DFT results

We ran PBEsol on RP-structured Sr₅Ti₄O₁₃ ((001) film at +0.5% biaxial strain, space group Cc, the ideal Ruddlesden-Popper cell's axes a ≤ b) (remark: the same calculation in PBEsol on the r2SCAN+rVV10 structure missed its lab check) and found that its optical permittivity along a is 5.78, its optical permittivity along b is 5.78 and its optical permittivity along c is 5.66.
We ran HSE06 ΔSCF on r2SCAN geometries on the complex formed by a vacancy and P at a substitutional site in germanium (Ge) (at the measured lattice, charge -3, atom: Ge with 1 P at 2.38 Å and 3 Ge at 2.45 to 2.48 Å, 2.4 Å from the defect) (remark: such values missed their lab check; one k-point can split like atoms by about 0.3 eV) and found that its core-level Ge 2p binding-energy shift (relative to the perfect crystal) is -0.29 eV.
When Cl at an interstitial site in ordered Sc₀.₁₂₅Al₀.₈₇₅N (space group No. 8) (alloy with ordered site occupancies) is calculated with r2SCAN with HSE06 band edges (remark: a lower state may be missing; not converged with the cell's size; the host's gap may be too narrow), the transition level above valence band (0/-1) is 3.06 eV and the transition level below conduction band (0/-1) is 2.29 eV.
We ran r²SCAN on the recoil ejection of Br from the surface of Si(100)-(2×1), with one H on each dimer atom, then modified (H replaced by Br: 1.7 per nm²) (kick along the outward normal to the Br atom, which has 1 Br-Si bond to the surface and is outermost, 1.18 nm² cell at 0 K) and found that its length of its Br-Si bond to the surface (before the kick) is 2.25 Å and its Bader charge of the kicked Br (before the kick) is -0.67 e.
We ran PBEsol on monoclinic (P21/c) Hf0.5Zr0.5O2 with Ga on 12.5% of the cation sites and Nb on 12.5% of the cation sites (stress-free, one quasi-random Hf12Zr12Ga4Nb4O64 cell) (remark: not checked against measurements) and found that its energy relative to the polar Pca21 phase is -54.0 meV per formula unit.
We ran LAK on r2SCAN+rVV10 geometries on 2H-WS2 (P63/mmc) with As on 6.25% of the S sites (2.3×10²¹ cm⁻³) (bulk layered crystal, periodic array of neutral dopants, at the undoped r2SCAN+rVV10 lattice, no spin-orbit coupling) (remark: the same calculation in HSE06 missed its lab check) and found that its optical effective mass (undoped host with as many holes in rigid bands) is 0.848 m_e and its unscreened plasma energy (undoped host with as many holes in rigid bands) is 1.93 eV.
We ran PBEsol on the step running along the [11̄1] direction on the (110) facet of nickel monoaluminide (NiAl) (space group No. 221) (mean for Al atoms coordinated by 10 atoms within 2.98 Å, non-reconstructed (4 3 1̄) vicinal with single-height steps separating terraces of width 8.2 Å) and found that its outward displacement from the bulk site (normal to the vicinal surface) is 0.09 Å and its mean change in its bond lengths from the bulk is 0.6 %.
When a surface Ti atom (bonded to 5 N, and to 2 C of the adsorbate; 0.3 Å above the adsorbate-free surface's top heavy atom) beside intact adsorbed tricarbonyl(2,3-dimethylbutadiene)ruthenium on TiN(100) (clean surface) (surface coverage 0.86 nm⁻²) is calculated with r2SCAN ΔSCF on r2SCAN+rVV10 geometries (remark: its lab check passed, but had no case like this), the core-level Ti 2p3/2 binding-energy shift (relative to the substrate's own line) is 0.17 eV, the initial-state part of the Ti 2p3/2 shift (relative to the substrate's own line) is 0.21 eV and the final-state (screening) part of the Ti 2p3/2 shift (relative to the substrate's own line) is -0.04 eV.
When gaseous OsMe3 (name: trimethylosmium) is calculated with ωB97M-V//ωB97X-D3(BJ), the Os 5d share of the extra electron's orbital in the relaxed anion is 73 %, the Os 6s share of the extra electron's orbital in the relaxed anion is 19 %, the share of the extra electron's orbital in the relaxed anion that lies outside the free atoms' occupied shells is 4 % and the root-mean-square radius of the extra electron's orbital in the relaxed anion is 1.6 Å.
We ran PBE0-D3(BJ)/SMD//B3LYP-D4 with no outer waters on the aqueous-phase conversion of [Ge(OH)₆]²⁻ to [Ge(C₆H₄O₇)(OH)₂(H₂O)]²⁻ with uptake of one C₆H₈O₇ and release of 3 H₂O (ligand, in any protonation state: citrate) (remark: not checked against measurements, and ωB97M-V/SMD's mean absolute error on binding constants is 8.1 log units) and found that its log10 of the equilibrium constant at 25 °C is 27.9.
When H_i defect in amorphous In-Ga oxide, cation ratio In:Ga = 1:2 (mean over 3 sites with 2 In + 1 Ga around the site, Fermi level at the conduction band minimum, against ½H2) is calculated with HSE06 (remark: a learned potential made the glass; not checked against measurements), the formation energy (charge -1, counting only the hydride at -1) is 0.83 eV.
We ran PBEsol on B2 YAu (space group Pm-3m) (r2SCAN structure) and found that its mean Fermi velocity is 6.96 ×10⁵ m/s.
When Pb on C's site in C (space group Fd-3m) is calculated with r²SCAN, the unpaired electrons (charge +1) is 1, the unpaired electrons (charge 0) is 0.0 and the local moment on the Pb atom (charge +1, in its PAW sphere) is 0.12 μB.
When CdI2-type cobalt(IV) oxide is calculated with rev-vdW-DF2 (remark: has imaginary modes; open d shells are described poorly without a U), the energy of a R-3m structure above this one is 0.013 eV/atom and the energy of a Cmce structure above this one is 0.004 eV/atom.
We ran r²SCAN on the polar Pca2₁ phase of Hf₀.₅Zr₀.₅O₂ with 6.25 cat.% Si (fully relaxed at zero stress, one Hf₁₅Zr₁₅Si₂O₆₄ special quasirandom structure, uniform switching path that exchanges the polar and spacer layers) (remark: not checked against measurements) and found that its energy of the reversed state relative to the start, with the dopants left in place is -2.1 meV per formula unit and its spontaneous polarization (half the charge switched along c) is 37.9 μC/cm².
When *CH₃N(C)CH₂CNCH₃ → *CH₃N(C)CH₂CNCH₂ + *H over Ni(111) is calculated with RPBE//rev-vdW-DF2, the activation barrier from the adsorbed reactant is 1.35 eV.
We ran r2SCAN+rVV10 on a shorted SrVO₃(001)/PbZr₀.₅Ti₀.₅O₃(001)/SrVO₃(001) MFM stack (tetragonal P4mm ferroelectric, VO₂ electrode termination) (17 cation planes thick, ending in PbO, ordered alloy, cubic perovskite SrVO3 strained to fit the film, abrupt single-domain model, planes counted from the interface that the polarization points away from) (remark: not checked against measurements) and found that its mean cation Bader charge in cation plane 7 is 1.40 e, its mean cation Bader charge in cation plane 8 is 2.46 e, its mean cation Bader charge in cation plane 9 is 1.40 e, its mean cation Bader charge in cation plane 10 is 2.46 e, its mean cation Bader charge in cation plane 11 is 1.40 e and its mean cation Bader charge in cation plane 12 is 2.46 e.
We ran optB88-vdW//r2SCAN+rVV10 on (1-ethyl-1,4-cyclohexadiene)(ethylbenzene)ruthenium adsorbed on a full inhibitor layer of (dimethylamino)trimethylsilane (bound by SiMe3(NMe2) + H* → SiC3H9* + C2H7N; 2.8 per nm²), less one molecule per cell, on amorphous SiO₂ film surface with an areal OH density of 4.1/nm² (1.45 nm² supercell) (remark: not checked against measurements; one patch of a glass that a learned potential made; the slab has a lower form) and found that its molecular adsorption energy (negative if bound) is -1.15 eV.
We ran PBEsol + Boltzmann transport on Os₂Al₃-type Ru₂Al₃(001), Al termination, smooth bare surface (terminated with the top layer 1.26 Å above the next ((Ru)) layer, (1×1) surface cell) (remark: the same calculation in r2SCAN missed its lab check on pure metals) and found that its diffuseness 1 - p of electron scattering (share of drift momentum lost, 0 if specular) is 0.003, its added resistivity times thickness per surface of a thick film is 0.05 μΩ cm nm, its diffuseness 1 - p of electron scattering (share of drift momentum lost, 0 if specular) (before relaxation) is 0.002 and its added resistivity times thickness per surface of a thick film (if it were fully diffuse) is 16.84 μΩ cm nm.
When pseudomorphic Cu on W(110) is calculated with r2SCAN+rVV10 (remark: this method missed its lab check on wetting), the energy per atom to add monolayer 1 from the unstrained bulk metal (negative if it wets) is -0.25 eV, the energy per atom to add monolayer 2 from the unstrained bulk metal is 0.09 eV, the energy per atom to add monolayer 3 from the unstrained bulk metal is 0.22 eV, the change in surface energy from the first monolayer, against the bulk metal is -0.58 J/m², the binding energy per atom of the first monolayer against free atoms (positive if bound) is 4.39 eV and the energy per atom to bury the first monolayer under the substrate's top layer is 1.42 eV.
We ran PBEsol on polar orthorhombic (Pca21) HfO₂ with Er on 6.25% of the cation sites and compensating vacancies on 1.56% of the O sites ((001)-oriented film, ε = 0% (biaxial), one Hf₃₀Er₂O₆₃ special quasirandom structure, monodomain, x1 along the long cell axis, x3 along P referenced to fluorite) (remark: not checked against measurements) and found that its elastic constant C44 is 85 GPa, its elastic constant C55 is 81 GPa and its elastic constant C66 is 119 GPa.
When monoclinic ZrO₂, space group P21/c, with Si on 6.25% and Ti on 6.25% of cation sites (relaxed lattice parameters and positions (zero stress), one Zr₂₈Si₂Ti₂O₆₄ SQS, no configurational averaging) is calculated with LDA (remark: not checked against measurements; the monoclinic phase is strongly distorted), the shortest edge of the pseudocubic cell is 5.054 Å, the middle edge of the pseudocubic cell is 5.071 Å and the longest edge of the pseudocubic cell is 5.274 Å.
We ran LDA on Gd-substituted wurtzite GaN (16.7% cation-site substitution) ((0001)-oriented film at +2% biaxial strain, single Ga₄₀Gd₈N₄₈ special quasirandom structure, monodomain) (remark: not checked against measurements) and found that its piezoelectric constant e33 is 1.69 C/m², its piezoelectric constant e31 is -0.46 C/m², its piezoelectric constant e15 is -0.24 C/m² and its piezoelectric constant e31,f of a clamped film is -1.14 C/m².
When Al(CH₃CH(CH₂)CH₃)2Br(ads) on Al₃Ta(110) (Al termination) is calculated with r2SCAN+rVV10//rev-vdW-DF2 (remark: the same calculation in rev-vdW-DF2 missed its lab check on binding energies; some starts fell apart, so it may be short-lived), the harmonic free energy of adsorption at 10 Pa (200 °C) is -0.38 eV, the harmonic free energy of adsorption at 10 Pa (300 °C) is -0.07 eV and the harmonic free energy of adsorption at 10 Pa (400 °C) is 0.23 eV.